ordered In0.5Al0.5Sb(11-20) surface in R3m, #160, 4.5 Å film; DFT-PBE; IP: 4.98 eV
ordered InAl0.5Ga0.5O3 in R3, #146; DFT-HSE06; theoretical Eg: 3.98 eV
Ti2HfMoC4 in P2/m; DFT-PBE; density of states N(E) averaged over approximately EF ± 0.4 eV: 0.357 states/eV per atom
ordered K3AuSi1.5Ge2.5 in Pm, #6; DFT-r2SCAN; alloy formation enthalpy from the Pmmn parent compounds K3AuGe4 and K3AuSi4: 5.301 meV/atom
Co2ZnS4 in I41/amd, #141, Mn_Co defect, 1 in 8; DFT-PBEsol; theoretical gap between the highest occupied and lowest unoccupied levels: 0.000 eV
PtPdTe2 in R3m, #160; optB88-vdW; density of states N(E) averaged over approximately EF ± 0.4 eV: 0.486 states/eV per atom
MoSeS (molybdenum sulfoselenide) in P-3m1, #164, neutral Mo_S defect, under +3.6% of biaxial strain in the (0001) plane (on the ordered crystal's own axes), 24-atom cell; rev-vdW-DF2 (remark: doubtful: the cells may differ in a second way, such as a distortion that only some of them made, so their differences needn't come from the stated change); maximum atomic displacement in the host lattice: 0.341 Å
Sn2CdBeP4 in I-4, #82; HSE06@PBE; theoretical Eg: 1.53 eV
ζ′-SnAu5, Sb_Sn defect, 1 in 4; DFT-r2SCAN (remark: doubtful); density of states N(E) averaged over approximately EF ± 0.4 eV: 0.248 states/eV per atom
RuCo2PtAl4 in Cmmm, neutral Co-on-Pt antisite, under -1.5% of biaxial strain in the (001) plane ({100} on the underlying tetragonal axes), 32-atom cell, from the pure elements; TPSS (remark: doubtful: it includes the strain energy of another functional's geometry); E_f: 0.94 eV
PdCuAgCo in P3m1, #156; DFT-PBEsol; net magnetization: 0.50 μ_B/atom
Ni2CoGe6 in Immm, #71; DFT-PBE; theoretical Eg: 0.00 eV
GeTe (germanium(II) telluride), (11-20) slab, about 8 Å thick, with Cd for the outermost Ge; DFT-PBE; IP: 4.89 eV
A15 wolfram(111) surface, 6.9 Å film; DFT-PBEsol; mean nearest-neighbor separation: 2.594 Å; distance between the top and bottom atomic planes of the slab: 5.313 Å; shortest interatomic contact: 2.570 Å
VTaN2 in Cm, #8; DFT-PBE (remark: doubtful); density of states N(E) averaged over approximately EF ± 0.4 eV: 0.247 states/eV per atom
B2 ScCu in Pm-3m; DFT-r2SCAN; density of states N(E) averaged over approximately EF ± 0.4 eV: 0.694 states/eV per atom
Ni4Co3FeB4 in Amm2, #38; vdW-DF-cx; net magnetization: 0.38 μ_B/atom
WNbS2Se2 in P-6m2, #187; rSCAN (remark: doubtful); density of states N(E) averaged over approximately EF ± 0.4 eV: 0.365 states/eV per atom
B2 FeCo(110) surface in Pm-3m, #221, 9.9 Å film; DFT-PBE; workfunction: 4.65 eV
AgAuNi2(010) surface in C2/m, #12, 8.3 Å film; DFT-r2SCAN; theoretical Eg: 0.00 eV
ordered ZnSe0.5Te0.5(11-20) surface in P3m1, #156, 6.3 Å film; r²SCAN+D3(BJ); theoretical direct band gap: 2.595 eV [lab value: bulk ZnSe0.5Te0.5 (alloy, F-43m): band gap 2.3 eV]
GaAl5P2As3Sb in Cm, #8; DFT-PBEsol; electron effective mass: 0.31 m₀
delafossite copper indium oxide(11-20) surface, 10.1 Å film; LDA+U; electron affinity (EA): 4.85 eV
NaBiS2 (sodium bismuth disulfide) in R-3m, #166; DFT-PBEsol; average volume per atom: 23.4 A^3/atom